Simulation summary

crystal & space group & system & theory & result \\
\hline
B3 ZnO(110) surface & - & 6.5 Å thick film & GGA-PBE & surface energy σ 0.87 J/m² \\
orthorhombic LaTiSi$_2$(100) surface & Pmn2$_1$ & 9.3 Å thick film & GGA-PBEsol & calculated band gap 0.00 eV \\
rhombohedral ScSnSbTe$_4$ & R3m & - & LAK & calculated lowest direct bandgap 0.368 eV \\
trigonal Hg$_3$SeTe$_2$(11$\bar{2}$0) surface & P3m1 & 6.8 Å thick film & LDA & E$_{vac}$ − E$_{VBM}$ 5.17 eV \\
tetragonal In(100) surface & I4/mmm & 13.4 Å thick film & GGA-PBEsol & electronic DOS in a window of about ±0.2 eV centered on the Fermi energy 0.462 states/eV per atom \\
trigonal WMoSe$_2$Te$_2$ & P3m1 & neutral Mo-on-W antisite, biaxial ε$_∥$ = +2.25% on (0001), 24 atoms/cell & LDA & calculated largest energy gap near the Fermi level 0.621 eV; calculated HOMO-LUMO energy gap ΔE$_{HL}$ 0.621 eV \\
CaZnF4 & I41/a & (001) surface, 8.4 Å film & LDA & electron affinity 3.92 eV \\
rhombohedral Co$_3$InSnS$_2$ & R$\bar{3}$m & substitutional Sb on the Sn site, substitution level 1/4 & PW91 & total spin moment per cell 1 μB; maximum atom-resolved spin moment 0.109 μB \\